DFT results

Calculations on a vacancy of O in hexagonal La2O3 in P-3m1 (charge +2, on the O site with 4 La at 2.37 to 2.45 Å) with DFT (r2SCAN) (remark: such values missed their lab check, which had only other elements) yield an initial-state La 3d core-level binding-energy shift relative to the perfect crystal, averaged over 3 atoms 2.5 Å from the defect center of 0.17 eV, a La 3d E_B(defective) − E_B(pristine) in the initial-state picture for an atom 2.7 Å from the defect centre of 0.02 eV and a La 3d E_B(defective) − E_B(pristine) in the initial-state picture for an atom 3.7 Å from the defect centre of 0.05 eV.